With DFT (r2SCAN), we obtain for Ge_Si at an a-type edge threading dislocation in SiC (silicon carbide) [No. 186] (4H stacking, [0001] line with b = 1/3⟨11-20⟩, glide on (1-100), lowest-energy reconstruction found for the core, single defect per 10.1 Å length of dislocation) a d_min(Ge–X) in bulk, X = any neighboring atom, charge state 0 of 1.96 Å, a Löwdin atomic charge on Ge in the bulk (q = 0) of 0.89 e and a defect-induced volume change upon relaxation in the bulk, charge 0 of 3.0 Å^3.

With DFT (r2SCAN), we obtain for the As_In defect in zinc blende indium(III) phosphide (total magnetic moment 0 μB for q = +2 and 1 μB for q = +1) a ΔQ (+2/+1) of 1.81 amu^½ Å and a maximum atomic displacement between charge states +2 and +1 of 0.10 Å.

Calculations on the (Ge_Si + Te_Si) complex in diamond cubic silicon [No. 227] (charge +1, spin 1/2, about C3v symmetry, nucleus: Si with 4 Si at 2.36 Å, 4.47 Å from the atom with the most spin, mean of 3 alike) with DD-PBE0 on HSE06 geometries (remark: probably depends on the cell's size; sensitive to the k-mesh) yield a net unpaired spin inside the atomic Voronoi polyhedron of 0.002 electrons.

With TASK on r2SCAN geometries, we obtain for bulk AlAs (F-43m) in which C substitutes for 6.25% of the Al (N_C = 1.4×10²¹ cm⁻³) (non-SOC calculation, ordered array of neutral impurities, host at its undoped r2SCAN lattice constants) (remark: not checked against measurements; one dopant per cell can't show mixed charge states) a free-carrier-to-dopant ratio n_free/N_dop (carriers in host bands) of 0.00.

Calculations on an O atom (in C12H10Co2O6; bonded to C, and to 2 Al of the surface; one of 2 alike) of reacted dicobalt hexacarbonyl tert-butylacetylene (rearranged) on clean (111) surface of aluminum (coverage 0.91 × 10¹⁴ cm⁻²) with r2SCAN ΔSCF on r2SCAN+rVV10 geometries (remark: not checked against measurements; other products may be lower) yield a ΔEB(O 1s) + Φ(adsorbate-free surface), relative to gaseous Co2(CO)6(HC≡CtBu), O bonded to C of -3.19 eV, an initial-state part of the O 1s shift (relative to O bonded to C in gaseous CCTBA, after adding the adsorbate-free surface's work function) of -0.86 eV and a final-state (screening) part of the O 1s shift (relative to O bonded to C in gaseous CCTBA, after adding the adsorbate-free surface's work function) of -2.33 eV.

With r2SCAN+rVV10, we obtain for the reaction Si-O + CH3OH → Si-OCH3 + H-O of one molecule with one Si-O bond in amorphous Si2N2O (at one 1.64 Å bond picked as typical, with the attacked Si bonded to 1 O and 3 N, and the leaving O to 2 Si at an angle of 128° to the bond) (remark: barely checked against measurements; a learned potential made the glass; probably about 0.2 eV too low, to judge by coupled cluster on molecules; the attacked bond doesn't fully break) a transition-state energy relative to the gas-phase molecule and pristine glass of 3.33 eV.

Calculations on the reaction LaCl3(CO)2* + 3 H* (on O) → La vacancy holding 3 H + LaCl3(CO)2(g) at a top La atom (originally bonded to 6 O) on bare hexagonal La2O3(0001) (1.20 nm² cell) with r2SCAN+rVV10 (remark: not checked against measurements; a state may be metastable; the last uptake includes an O atom's return to its site) yield an energy cost of releasing the etch product from the surface into the gas phase of 4.64 eV.

With r2SCAN+rVV10, we obtain for the reaction Te-O + HF → Te-F + H-O of one molecule with one Te-O bond in amorphous TeO2 (at one 2.22 Å bond picked for a low transition state, with the attacked Te bonded to 4 O, and the leaving O to 2 Te at an angle of 132° to the bond) (remark: a learned potential made the glass; the molecule splits at another bond first) a theoretical Γ-point band gap of the product supercell of 3.04 eV.